Computed values

Compound	Space group	Method	Result
CuPuBr₆	C2/m	r2SCAN+rVV10 shifted to the HSE06 gap	long-wavelength index of refraction 2.22; ion-clamped dielectric constant 4.91; index of refraction at 589 nm 2.75; long-wavelength birefringence 0.178; birefringence value (Δn) at λ = 589 nm 0.764; direct-transition absorption onset at α = 1 × 10⁴ cm⁻¹ 2.07 eV
BaAl4Te7	Pc	r2SCAN+rVV10	∂Eg/∂p -42.9 meV/GPa; theoretical bandgap volume deformation potential αV 1.17 eV; theoretical rate of change of the minimum vertical gap with the natural logarithm of volume 1.17 eV; bulk modulus 27.3 GPa